DFT results

Calculations on the etch step (*NH)(*O)2SiF + HF(g) + NH3(g) → (*NH)(*O)SiF2 + *OH + NH3(g) (HF breaking the Si-O back bond, with NH3 as the proton's relay; NH in place of one of the site's O neighbours) on (101) surface of α-cristobalite SiO2 with a single-silanol density of 4.9 nm⁻² (1.63 nm² cell) with transition-state theory on RPBE//r2SCAN+rVV10 (remark: r2SCAN+rVV10 missed its lab check on barriers; a barrierless path may exist; a proton is already shared or passed in the adsorbed state; the products lie above the transition state; the saddle may be that of another motion) yield a base-10 logarithm of the first-order rate constant in s⁻¹ for reaction of the adsorbed reactant at 25 °C of -6.8, a base-10 logarithm of the first-order rate constant in s⁻¹ for reaction of the adsorbed reactant at 250 °C of 1.9 and a base-10 logarithm of the first-order rate constant in s⁻¹ for reaction of the adsorbed reactant at 600 °C of 6.7. With r2SCAN on HSE06 geometries, we obtain for the V_{O}–S_{O} center in monoclinic HfO2 (charge +1, spin 1/2, on the O site with 3 Hf at a mean 2.08 Å and the O site with 3 Hf at a mean 2.08 Å, about C1 symmetry, nucleus: Hf with 7 O at 2.04 to 2.24 Å, 3.47 Å from the atom with the most spin) (remark: hardly checked against measurements for such a metal; the orbital term is left out, and may be large; the isotropic part lacks core polarization) a ¹⁷⁷Hf isotropic hyperfine parameter a_iso of 12.7 MHz and a ¹⁷⁷Hf anisotropic hyperfine parameter b (A∥ = a + 2b) of 0.45 MHz.